{"formula": "breakdown of HCOOH* into HCO* and OH* on an Mo(110) surface carrying a preadsorbed F layer of 7.1 atoms per nm²", "case": "1.12 nm² of surface per periodic cell", "xc": "RPBE//rev-vdW-DF2", "remark": "the barrier may be too high, as the path starts above the reactants' lowest state; the layer rearranges into a higher form than its reference, and a lower one may exist", "energy of the transition state less that on the clean surface, both relative to the gas [eV]": 0.85}
{"formula": "clean (0001) surface of cobalt", "case": "S atom (in C4H4S; bonded to C, and to 2 Co of the surface) of reacted thiophene (rearranged), adsorbed at a surface density of 1.19 × 10¹⁴ per cm²", "xc": "r2SCAN ΔSCF on r2SCAN+rVV10 geometries", "remark": "not checked against measurements; other products may be lower", "core-level S 2p3/2 binding-energy shift (relative to S bonded to 2 C in gaseous thiophene, after adding the adsorbate-free surface's work function) [eV]": -2.62, "initial-state part of the S 2p3/2 shift (relative to S bonded to 2 C in gaseous thiophene, after adding the adsorbate-free surface's work function) [eV]": 0.81, "final-state (screening) part of the S 2p3/2 shift (relative to S bonded to 2 C in gaseous thiophene, after adding the adsorbate-free surface's work function) [eV]": -3.43}
{"formula": "substitutional Al on the Zn site at the 180° domain wall lying in the (10-10) plane of wurtzite ZnO", "case": "IDB* zigzag inversion boundary, net charge +1 on the defect, defect density on the wall 1 per 201 Å², wall moving as a whole flat front", "xc": "HSE06 on r2SCAN+rVV10 geometries", "remark": "not checked against measurements; uncorrected for its images' field, which can attract the wall", "barrier for the wall to step through the defect (easier direction) [eV]": 2.648, "barrier for the wall to step through the defect (harder direction) [eV]": 2.795, "highest overall climb for the wall to pass the defect (easier direction) [eV]": 2.989, "highest overall climb for the wall to pass the defect (harder direction) [eV]": 2.991}
{"formula": "bare tungsten(110)", "case": "reaction Si2Cl6 → Si2Cl6* (between the inhibitors) at a full inhibitor layer of (dimethylamino)trimethylsilane (bound by SiMe3(NMe2) → SiC5H14N* + ½ H2; 2.0 per nm²), 1.48 nm² surface unit cell, gas-phase pressure of 10 Pa", "xc": "transition-state theory on r2SCAN+rVV10", "remark": "not checked against measurements; from a constrained structure, not a true saddle; the inhibitors move aside, over an unknown barrier; the top may be a constrained point on the way into the layer; with estimated vibrations", "log10 of the prefactor of the reaction from the adsorbed state in s⁻¹ (400 °C)": 12.2, "log10 of the rate constant of the reaction from the adsorbed state in s⁻¹ (400 °C)": 2.8}